Crystal; Case; Functional; Remark; Result
low-density amorphous structure of InGaZnO4 at 4.75 grams per cubic centimetre; "In atom (bonded to 4 O; 3.66 Å from the defect) at an O vacancy (charge +2; the missing O was bonded to 1 In, 1 Ga and 2 Zn; nearest metals Zn at 2.0 Å, Ga at 2.1 Å, Zn at 2.1 Å, In at 2.9 Å and Zn at 3.1 Å)"; HSE06 on r2SCAN geometries; "such values missed their lab check, which had only other elements; a learned potential made the glass"; ¹¹⁵In quadrupole coupling C_Q (eQV_zz/h) -406 MHz
amorphous InGaZnO_x (In/Ga/Zn molar ratio 4/2/3); "In atom (bonded to 6 O; 2.78 Å from the defect) at interstitial H (charge -1; as a hydroxyl; nearest metals In at 2.6 Å, In at 2.7 Å, In at 2.8 Å, In at 2.8 Å and Zn at 3.1 Å)"; r²SCAN; "such values missed their lab check, which had only other elements; a learned potential made the glass; it may ionize in a larger cell; metals trap two of the electrons, and in HSE06 such forms are almost never as stable as charge +1; includes a lasting rearrangement of the glass"; "¹¹⁵In quadrupole coupling C_Q (eQV_zz/h) 144 MHz; electric field gradient asymmetry parameter 0.61"
amorphous InGaZnO_x (In/Ga/Zn molar ratio 5/1/6); "In atom (bonded to 5 O; 3.61 Å from the defect) at an O vacancy holding one H (charge +1; as H on metal; the missing O was bonded to 1 In and 3 Zn; nearest metals Zn at 1.8 Å, In at 2.1 Å, Zn at 2.4 Å, Zn at 2.4 Å and In at 3.6 Å)"; r²SCAN; "such values missed their lab check, which had only other elements; a learned potential made the glass"; "¹¹⁵In quadrupole coupling C_Q (eQV_zz/h) -85 MHz; electric field gradient asymmetry parameter 0.47"
non-crystalline In-Ga oxide of metal composition In:Ga = 1:1; In atom (bonded to 6 O at 2.08 to 2.33 Å), defect-free, quenched sample 4; HSE06 on r2SCAN geometries; "such values missed their lab check, which had only other elements; a learned potential made the glass"; ¹¹⁵In quadrupole coupling C_Q (eQV_zz/h) -175 MHz
amorphous In-Ga-Zn oxide (In:Ga:Zn = 10:1:1); "In atom (bonded to 4 O; to 5 O without the defect; 2.62 Å from the defect) at an O vacancy (charge 0; the missing O was bonded to 2 In and 1 Ga; nearest metals Ga at 1.8 Å, In at 2.1 Å, In at 2.6 Å, In at 3.1 Å and In at 3.2 Å)"; HSE06 on r2SCAN geometries; "such values missed their lab check, which had only other elements; a learned potential made the glass; it may ionize in a larger cell; the sign means little, as η is near 1"; ¹¹⁵In quadrupole coupling C_Q (eQV_zz/h) -235 MHz
a-In2O3; In atom (bonded to 5 O at 2.06 to 2.22 Å), defect-free, quenched sample 2; LAK on r2SCAN geometries; "such values missed their lab check, which had only other elements; a learned potential made the glass"; ¹¹⁵In quadrupole coupling C_Q (eQV_zz/h) 227 MHz
amorphous InGaZnO_x (In/Ga/Zn molar ratio 4/1/1); In atom (bonded to 6 O at 2.06 to 2.42 Å), defect-free, quenched sample 4; LAK on r2SCAN geometries; "such values missed their lab check, which had only other elements; a learned potential made the glass"; ¹¹⁵In quadrupole coupling C_Q (eQV_zz/h) -328 MHz
amorphous In-Ga-Zn oxide (In:Ga:Zn = 2:1:1); "In atom (bonded to 5 O; to 6 O without the defect; 2.39 Å from the defect) at an O vacancy (charge 0; the missing O was bonded to 4 In; nearest metals In at 1.7 Å, In at 1.9 Å, In at 2.4 Å, In at 2.7 Å and In at 3.6 Å)"; HSE06 on r2SCAN geometries; "such values missed their lab check, which had only other elements; a learned potential made the glass; the sign means little, as η is near 1"; ¹¹⁵In quadrupole coupling C_Q (eQV_zz/h) 342 MHz